Calculated properties

4H-silicon carbide, point defect Se_C, 4H polytype, +2 charge state at the carbon h site
functional: DFT (PBEsol)
on-site force constant of Se (softest direction): 20.4 eV/Å²
on-site force constant of Se (intermediate direction): 20.6 eV/Å²
on-site force constant of Se (stiffest direction): 20.6 eV/Å²

rhombohedral ZnInGaO4 (indium gallium zinc oxide) (space group R3m), point defect Se_O, ordered structure, O site coordinated by 1 Ga and 3 Zn, neutral charge state
functional: hybrid DFT (HSE06)
remark: its small supercell probably lowers the symmetry
on-site force constant of Se (softest direction): 13.7 eV/Å²
on-site force constant of Se (intermediate direction): 15.0 eV/Å²
on-site force constant of Se (stiffest direction): 15.0 eV/Å²